DFT results

Calculations on I5In4K [I4/m, no. 87] with r2SCAN+rVV10 shifted to the HSE06 gap yield a refractive index extrapolated to infinite wavelength of 2.48, a clamped-ion dielectric permittivity ε(∞) of 6.16, an optical constant n at 589 nm of 2.93, a long-wavelength birefringence of 0.067, a birefringence at 589 nm of 0.234 and a photon energy at which the direct absorption coefficient reaches 1 μm⁻¹ of 2.09 eV.

With r2SCAN shifted to the HSE06 gap, we obtain for CaMnOSe [Cmc21, no. 36] a refractive index extrapolated to infinite wavelength of 2.22, a clamped-ion dielectric permittivity ε(∞) of 4.94, an optical constant n at 589 nm of 2.34, a long-wavelength birefringence of 0.101, a birefringence at 589 nm of 0.142 and a Vd of 13.

Calculations on Cr3Mn13O32 [C2/m, no. 12] with r2SCAN+U shifted to the HSE06 gap yield a refractive index extrapolated to infinite wavelength of 2.42, a clamped-ion dielectric permittivity ε(∞) of 5.87, an optical constant n at 589 nm of 2.65, a long-wavelength birefringence of 0.077, a birefringence at 589 nm of 0.213 and a photon energy at which the direct absorption coefficient reaches 1 μm⁻¹ of 2.33 eV.

With r2SCAN shifted to the HSE06 gap, we obtain for CuInS4Y2 [Cmcm, no. 63] a refractive index extrapolated to infinite wavelength of 2.68, a clamped-ion dielectric permittivity ε(∞) of 7.20, an optical constant n at 589 nm of 2.88, a long-wavelength birefringence of 0.016, a birefringence at 589 nm of 0.125 and a photon energy at which the direct absorption coefficient reaches 1 μm⁻¹ of 1.84 eV.

Calculations on Mn2O9Sr3V [P2/c, no. 13] with r2SCAN+U shifted to the HSE06 gap yield a refractive index extrapolated to infinite wavelength of 2.76, a clamped-ion dielectric permittivity ε(∞) of 7.63, an optical constant n at 589 nm of 3.22, a long-wavelength birefringence of 0.170, a birefringence at 589 nm of 0.502 and a photon energy at which the direct absorption coefficient reaches 1 μm⁻¹ of 1.33 eV.

Calculations on antifluorite FeLi5O4 with r2SCAN+U shifted to the HSE06 gap yield a refractive index extrapolated to infinite wavelength of 1.74, a clamped-ion dielectric permittivity ε(∞) of 3.03, an optical constant n at 589 nm of 1.77, a long-wavelength birefringence of 0.033, a birefringence at 589 nm of 0.036 and a Vd of 30.

Calculations on KHg2RhF8 [P2/m] with r2SCAN shifted to the HSE06 gap yield a refractive index extrapolated to infinite wavelength of 1.77, a clamped-ion dielectric permittivity ε(∞) of 3.12, an optical constant n at 589 nm of 1.82, a long-wavelength birefringence of 0.151, a birefringence at 589 nm of 0.199 and a photon energy at which the direct absorption coefficient reaches 1 μm⁻¹ of 2.95 eV.

Calculations on C4H12Cl4S2Sn [P21/c] with r2SCAN+rVV10 shifted to the HSE06 gap yield a refractive index extrapolated to infinite wavelength of 1.78, a clamped-ion dielectric permittivity ε(∞) of 3.18, an optical constant n at 589 nm of 1.82, a long-wavelength birefringence of 0.052, a birefringence at 589 nm of 0.064 and a Vd of 28.

With r2SCAN shifted to the HSE06 gap, we obtain for Li8O6Sn [R-3, no. 148] a refractive index extrapolated to infinite wavelength of 1.71, a clamped-ion dielectric permittivity ε(∞) of 2.93, an optical constant n at 589 nm of 1.73, a long-wavelength birefringence of 0.020, a birefringence at 589 nm of 0.021 and a Vd of 50.

With r2SCAN shifted to the HSE06 gap, we obtain for F6KNa2Rh [P21/c, no. 14] a refractive index extrapolated to infinite wavelength of 1.48, a clamped-ion dielectric permittivity ε(∞) of 2.19, an optical constant n at 589 nm of 1.49, a long-wavelength birefringence of 0.009, a birefringence at 589 nm of 0.009 and a Vd of 58.

With r2SCAN+rVV10 shifted to the HSE06 gap, we obtain for Cl6HgLiNp [P312, no. 149] a refractive index extrapolated to infinite wavelength of 2.03, a clamped-ion dielectric permittivity ε(∞) of 4.11, an optical constant n at 589 nm of 2.61, a long-wavelength birefringence of 0.035, a birefringence at 589 nm of 0.162 and a photon energy at which the direct absorption coefficient reaches 1 μm⁻¹ of 1.88 eV.

With r2SCAN+rVV10 shifted to the HSE06 gap, we obtain for CaHgCl2 [R-3m] a refractive index extrapolated to infinite wavelength of 1.90, a clamped-ion dielectric permittivity ε(∞) of 3.62, an optical constant n at 589 nm of 1.98, a long-wavelength birefringence of 0.098, a birefringence at 589 nm of 0.143 and a Vd of 14.

With r2SCAN+rVV10 shifted to the HSE06 gap, we obtain for CsLuTe2 [P63/mmc, no. 194] a refractive index extrapolated to infinite wavelength of 2.48, a clamped-ion dielectric permittivity ε(∞) of 6.17, an optical constant n at 589 nm of 2.73, a long-wavelength birefringence of 0.088, a birefringence at 589 nm of 0.155 and a photon energy at which the direct absorption coefficient reaches 1 μm⁻¹ of 2.98 eV.

With r2SCAN+rVV10 shifted to the HSE06 gap, we obtain for C24H35I2NO5 [P1, no. 1] a refractive index extrapolated to infinite wavelength of 1.68, a clamped-ion dielectric permittivity ε(∞) of 2.83, an optical constant n at 589 nm of 1.71, a long-wavelength birefringence of 0.144, a birefringence at 589 nm of 0.171 and a Vd of 29.

With r2SCAN shifted to the HSE06 gap, we obtain for O4SeSr [Cmcm, no. 63] a refractive index extrapolated to infinite wavelength of 1.66, a clamped-ion dielectric permittivity ε(∞) of 2.77, an optical constant n at 589 nm of 1.68, a long-wavelength birefringence of 0.047, a birefringence at 589 nm of 0.049 and a Vd of 59.

Calculations on Cl4FK2Ti [P4/mmm, no. 123] with r2SCAN+U+rVV10 shifted to the HSE06 gap yield a refractive index extrapolated to infinite wavelength of 1.65, a clamped-ion dielectric permittivity ε(∞) of 2.71, an optical constant n at 589 nm of 1.67, a long-wavelength birefringence of 0.087, a birefringence at 589 nm of 0.098 and a Vd of 36.

Calculations on O7RaRb2Ta2 [I4/mmm, no. 139] with r2SCAN shifted to the HSE06 gap yield a refractive index extrapolated to infinite wavelength of 1.98, a clamped-ion dielectric permittivity ε(∞) of 3.94, an optical constant n at 589 nm of 2.03, a long-wavelength birefringence of 0.038, a birefringence at 589 nm of 0.036 and a Vd of 31.

With r2SCAN+rVV10 shifted to the HSE06 gap, we obtain for MnPtS4 [C2/m, no. 12] a refractive index extrapolated to infinite wavelength of 3.74, a clamped-ion dielectric permittivity ε(∞) of 14.0, an optical constant n at 589 nm of 4.19, a long-wavelength birefringence of 0.663, a birefringence at 589 nm of 1.000 and a photon energy at which the direct absorption coefficient reaches 1 μm⁻¹ of 1.18 eV.

Calculations on K2Li2PaSe4 [C2/m, no. 12] with r2SCAN+rVV10 shifted to the HSE06 gap yield a refractive index extrapolated to infinite wavelength of 2.11, a clamped-ion dielectric permittivity ε(∞) of 4.45, an optical constant n at 589 nm of 2.20, a long-wavelength birefringence of 0.087, a birefringence at 589 nm of 0.105 and a photon energy at which the direct absorption coefficient reaches 1 μm⁻¹ of 2.64 eV.

Calculations on Ca4Bi2O9 [P21/c] with r2SCAN shifted to the HSE06 gap yield a refractive index extrapolated to infinite wavelength of 2.08, a clamped-ion dielectric permittivity ε(∞) of 4.31, an optical constant n at 589 nm of 2.19, a long-wavelength birefringence of 0.025, a birefringence at 589 nm of 0.046 and a photon energy at which the direct absorption coefficient reaches 1 μm⁻¹ of 2.60 eV.

With r2SCAN shifted to the HSE06 gap, we obtain for F8RbTc [P4/nmm, no. 129] a refractive index extrapolated to infinite wavelength of 1.79, a clamped-ion dielectric permittivity ε(∞) of 3.22, an optical constant n at 589 nm of 1.86, a long-wavelength birefringence of 0.046, a birefringence at 589 nm of 0.037 and a photon energy at which the direct absorption coefficient reaches 1 μm⁻¹ of 2.99 eV.

Calculations on HoCuW2O8 [P2/c] with r2SCAN shifted to the HSE06 gap yield a refractive index extrapolated to infinite wavelength of 2.41, a clamped-ion dielectric permittivity ε(∞) of 5.80, an optical constant n at 589 nm of 2.76, a long-wavelength birefringence of 0.337, a birefringence at 589 nm of 0.553 and a photon energy at which the direct absorption coefficient reaches 1 μm⁻¹ of 2.29 eV.

Calculations on C9H24CoNP2S [P-1, no. 2] with r2SCAN+rVV10 shifted to the HSE06 gap yield a refractive index extrapolated to infinite wavelength of 1.76, a clamped-ion dielectric permittivity ε(∞) of 3.10, an optical constant n at 589 nm of 1.80, a long-wavelength birefringence of 0.134, a birefringence at 589 nm of 0.152 and a Vd of 30.

Calculations on LiO3Ta [Pnma, no. 62] with r2SCAN shifted to the HSE06 gap yield a refractive index extrapolated to infinite wavelength of 2.09, a clamped-ion dielectric permittivity ε(∞) of 4.36, an optical constant n at 589 nm of 2.13, a long-wavelength birefringence of 0.263, a birefringence at 589 nm of 0.287 and a Vd of 34. In the lab, LiO3Ta (R3c) shows a refractive index of 2.175 (single crystal, at 589 nm), an electronic permittivity of 4.73 (single crystal, at 500 nm, in the basal plane, square of index near 500 nm, not long-wavelength limit) and a size of the birefringence of 0.002 (stoichiometric, negative sign).

With r2SCAN+rVV10 shifted to the HSE06 gap, we obtain for BrCaCl3Rb2 [Immm, no. 71] a refractive index extrapolated to infinite wavelength of 1.59, a clamped-ion dielectric permittivity ε(∞) of 2.54, an optical constant n at 589 nm of 1.61, a long-wavelength birefringence of 0.009, a birefringence at 589 nm of 0.010 and a Vd of 43.

Calculations on F6MgNiZn [P-31c, no. 163] with r2SCAN+U shifted to the HSE06 gap yield a refractive index extrapolated to infinite wavelength of 1.49, a clamped-ion dielectric permittivity ε(∞) of 2.23, an optical constant n at 589 nm of 1.50, a long-wavelength birefringence of 0.019, a birefringence at 589 nm of 0.019 and a Vd of 83.

With r2SCAN shifted to the HSE06 gap, we obtain for Ga2MnS3Se [P1, no. 1] a refractive index extrapolated to infinite wavelength of 2.35, a clamped-ion dielectric permittivity ε(∞) of 5.50, an optical constant n at 589 nm of 2.46, a long-wavelength birefringence of 0.028, a birefringence at 589 nm of 0.033 and a Vd of 15.

With r2SCAN shifted to the HSE06 gap, we obtain for TiOF2 [C2221] a refractive index extrapolated to infinite wavelength of 1.88, a clamped-ion dielectric permittivity ε(∞) of 3.53, an optical constant n at 589 nm of 1.93, a long-wavelength birefringence of 0.120, a birefringence at 589 nm of 0.138 and a Vd of 23.

With r2SCAN shifted to the HSE06 gap, we obtain for LaO12Y7 [C2/c, no. 15] a refractive index extrapolated to infinite wavelength of 1.90, a clamped-ion dielectric permittivity ε(∞) of 3.61, an optical constant n at 589 nm of 1.93, a long-wavelength birefringence of 0.001, a birefringence at 589 nm of 0.001 and a Vd of 43.

With r2SCAN shifted to the HSE06 gap, we obtain for F8H2PdRb [P-1, no. 2] a refractive index extrapolated to infinite wavelength of 1.85, a clamped-ion dielectric permittivity ε(∞) of 3.42, a long-wavelength birefringence of 0.470, a birefringence at 589 nm of 1.163, a photon energy at which the direct absorption coefficient reaches 1 μm⁻¹ of 1.76 eV and a calculated onset energy in excess of the band gap Eg of 0.10 eV.

With r2SCAN+rVV10 shifted to the HSE06 gap, we obtain for RbK3Br4 [Cmmm] a refractive index extrapolated to infinite wavelength of 1.61, a clamped-ion dielectric permittivity ε(∞) of 2.59, an optical constant n at 589 nm of 1.63, a long-wavelength birefringence of 0.000, a birefringence at 589 nm of 0.000 and a Vd of 39.

With r2SCAN+rVV10 shifted to the HSE06 gap, we obtain for BiC3N3H6S6 [P-1] a refractive index extrapolated to infinite wavelength of 2.28, a clamped-ion dielectric permittivity ε(∞) of 5.20, an optical constant n at 589 nm of 2.44, a long-wavelength birefringence of 0.306, a birefringence at 589 nm of 0.365 and a Vd of 10.